Computed values

Within SevenNet-0 (machine-learned potential), Ga on the Cd site (GaCd) (next to 4 Te) in ordered Cd0.4Zn0.6S0.4Te0.6 [Cm, #8] (1 in 6) is found to have a ΔE_sub of -0.09 eV.